DFT results

LaScAgGa (space group F$\bar{4}$3m, No. 216), (110) face, 12.6 Å film
functional: PET-MAD-S 1.6 (machine-learned potential)
specific surface energy: 0.92 J/m2

anticotunnite Cs$_2$S, (110) face, 13.5 Å film
functional: LDA
remark: doubtful: it includes the strain energy of another functional's geometry
specific surface energy: 0.30 J/m2

Ir$_3$Rh$_3$Pt (space group R$\bar{3}$, No. 148), (0001) face, 8.8 Å film
functional: BEEF-vdW
remark: doubtful: it includes the strain energy of another functional's geometry
specific surface energy: 2.06 J/m2

Mo2Ni (space group I4/mcm), (101) surface, 9.2 Å film
functional: r2SCAN
specific surface energy: 2.86 J/m2

HfSb2 (space group Pnnm), (010) surface, 3.7 Å film
functional: PBEsol
specific surface energy: 0.96 J/m2

ScAgSe$_2$ (space group P2$_1$2$_1$2$_1$, No. 19), (100) face, 6.0 Å film
functional: r2SCAN
specific surface energy: 0.63 J/m2

Hf$_3$Mn$_2$Pd (space group P4/mmm, No. 123), (110) face, 9.0 Å film
functional: r2SCAN+rVV10
remark: doubtful: it includes the strain energy of another functional's geometry
specific surface energy: 2.03 J/m2

TaNbMoP$_3$ (space group Cm, No. 8), (010) face, 9.8 Å film
functional: vdW-DF3-opt2
remark: doubtful: it includes the strain energy of another functional's geometry
specific surface energy: 2.73 J/m2

Co$_2$AgCu (space group I4/mmm, No. 139), (100) face, 8.9 Å film
functional: LDA
remark: doubtful: it includes the strain energy of another functional's geometry
specific surface energy: 2.06 J/m2

Co$_4$Pt$_3$ (space group I4/mmm, No. 139), (100) face, 4.0 Å film
functional: PBEsol
specific surface energy: 2.47 J/m2

Ti$_2$Fe (space group I4/mmm, No. 139), (110) face, 8.3 Å film
functional: HSE12
remark: doubtful: it includes the strain energy of another functional's geometry
specific surface energy: 2.44 J/m2

MnGaSn (space group I4/mmm, No. 139), (001) face, 6.1 Å film
functional: PBEsol+SOC
specific surface energy: 0.93 J/m2